Calculated properties

MACE-MPA-0 (machine-learned potential) run on Co3PtSiGe3 in Pm, #6 finished: lowest optical phonon at the zone centre (negative if imaginary) = 95.78 cm⁻¹
PET-OMat-S+D3(BJ) (machine-learned potential) run on ordered AlSe0.5S0.5 in P-6m2, #187 finished: lowest optical phonon at the zone centre (negative if imaginary) = 27.30 cm⁻¹
PBE+D3(BJ) run on tin platinum sulfide SnPtS4 in C2/m, #12 finished: lowest optical phonon at the zone centre (negative if imaginary) = 94.76 cm⁻¹, mean electronic relative permittivity = 11.07, long-wavelength refractive index (mean over directions) = 3.328
GGA-PBE run on ordered Na0.5Li0.5Cl0.5Br0.5 in R3m, #160 finished: lowest optical phonon at the zone centre (negative if imaginary) = 78.81 cm⁻¹, mean electronic relative permittivity = 2.900, long-wavelength refractive index (mean over directions) = 1.703, birefringence (extraordinary less ordinary index) = -0.009
SevenNet-l3i5 (machine-learned potential) run on intermetallic Cr3NiPb4 in P-3m1, #164 finished: lowest optical phonon at the zone centre (negative if imaginary) = 51.03 cm⁻¹
GGA-PBE run on ZrGa2-type Al2Ti, under uniaxial strain of -1.2% in the [100] direction finished: lowest optical phonon at the zone centre (negative if imaginary) = 219.8 cm⁻¹
r²SCAN run on HfN in P63/mmc, +2.4% uniaxial strain along [0001] finished: lowest optical phonon at the zone centre (negative if imaginary) = 120.8 cm⁻¹
EAM (force field) run on intermetallic PtAgPb in Imma, #74 (remark: doubtful: it relaxed to a cell whose proportions differ from the given one's by over 8%) finished: lowest optical phonon at the zone centre (negative if imaginary) = 17.53 cm⁻¹
EAM (force field) run on intermetallic CoCuAl2 in R3m, #160 (remark: doubtful: it relaxed to a cell whose proportions differ from the given one's by over 8%) finished: lowest optical phonon at the zone centre (negative if imaginary) = 89.16 cm⁻¹
GGA-PBE run on K3PS2Se2 in Fmm2 finished: lowest optical phonon at the zone centre (negative if imaginary) = 57.71 cm⁻¹, mean electronic relative permittivity = 3.739
r²SCAN+rVV10 run on silicon disulfide in P2_1/c, #14, +1.5% biaxial strain parallel to (100) finished: lowest optical phonon at the zone centre (negative if imaginary) = 83.16 cm⁻¹
GGA-PBEsol run on MgGeN2 in P3m1, at 6 GPa finished: lowest optical phonon at the zone centre (negative if imaginary) = 149.2 cm⁻¹
GGA-PBE run on Ba2TiSnO6 in Fm-3m, +2.25% biaxial strain in the (110) plane, other dimensions held finished: lowest optical phonon at the zone centre (negative if imaginary) = 99.61 cm⁻¹, mean electronic relative permittivity = 5.470, long-wavelength refractive index (mean over directions) = 2.339
GGA-PBE run on Ge2Si in C2/m, #12, under 2 GPa pressure finished: lowest optical phonon at the zone centre (negative if imaginary) = 83.20 cm⁻¹
MACE-MPA-0 (machine-learned potential) run on barium titanium tantalum oxide Ba2TiTaO6 in P4/mmm, #123 finished: lowest optical phonon at the zone centre (negative if imaginary) = -87.29 cm⁻¹
GGA-PBE run on GaInNSb in P3m1, #156 finished: lowest optical phonon at the zone centre (negative if imaginary) = 54.88 cm⁻¹
GGA-PBEsol run on HgTlTe in Pnma finished: lowest optical phonon at the zone centre (negative if imaginary) = -58.09 cm⁻¹
SevenNet-l3i5 (machine-learned potential) run on ordered AlAs0.4Sb0.6 in I-4m2, #119, +1.5% biaxial strain parallel to (001) finished: lowest optical phonon at the zone centre (negative if imaginary) = 48.67 cm⁻¹
SevenNet-0 (machine-learned potential) run on MgLi2 in Fd-3m, -1% biaxial strain in the (001) plane finished: lowest optical phonon at the zone centre (negative if imaginary) = -42.71 cm⁻¹
PET-OMat-S (machine-learned potential) run on intermetallic Nb3Mo3RhAl in Pmm2, #25 finished: lowest optical phonon at the zone centre (negative if imaginary) = 120.9 cm⁻¹
PET-OMat-S (machine-learned potential) run on indium scandium aluminum nitride In3Sc2AlN6 in P31m, #157 finished: lowest optical phonon at the zone centre (negative if imaginary) = 124.5 cm⁻¹
MACE-MPA-0 (machine-learned potential) run on ordered NaTa0.5Nb0.5O3 in R3, #146 finished: lowest optical phonon at the zone centre (negative if imaginary) = 89.10 cm⁻¹
PET-OMat-S (machine-learned potential) run on ordered Sn0.5Ge0.5Sb2Se4 in P2/m, #10 finished: lowest optical phonon at the zone centre (negative if imaginary) = -37.86 cm⁻¹
GGA-PBEsol run on Cr3Si in Pm-3n finished: lowest optical phonon at the zone centre (negative if imaginary) = 218.2 cm⁻¹
LDA run on hafnium molybdenum silicide HfMoSi2 in Pmm2, #25 finished: lowest optical phonon at the zone centre (negative if imaginary) = 145.4 cm⁻¹
PBE+D3(BJ) run on SnSSe in P6_3mc, #186, -0.8% biaxial strain parallel to (0001) finished: lowest optical phonon at the zone centre (negative if imaginary) = 27.49 cm⁻¹
SevenNet-l3i5 (machine-learned potential) run on ordered Sn0.25Si0.75 in Fmm2, #42, +1.5% biaxial strain parallel to (010) finished: lowest optical phonon at the zone centre (negative if imaginary) = 135.1 cm⁻¹
GGA-PBE run on ordered Si0.5Ge0.5 in P-6m2, #187, +2.4% biaxial strain parallel to (10-10) finished: lowest optical phonon at the zone centre (negative if imaginary) = 54.27 cm⁻¹
r²SCAN run on SnSeTe, sheet finished: lowest optical phonon at the zone centre (negative if imaginary) = -53.85 cm⁻¹
CHGNet 0.3.0 (machine-learned potential) run on Sr2SnO4 in I4/mmm, on the lattice of Sr2TiO4 finished: lowest optical phonon at the zone centre (negative if imaginary) = 106.6 cm⁻¹
GGA-PBE run on BSb, sheet finished: lowest optical phonon at the zone centre (negative if imaginary) = 83.66 cm⁻¹
Stillinger-Weber (force field) run on ordered Hg0.5Zn0.5S in P3m1, #156, under uniaxial strain of -1.6% in the [0001] direction finished: lowest optical phonon at the zone centre (negative if imaginary) = 80.92 cm⁻¹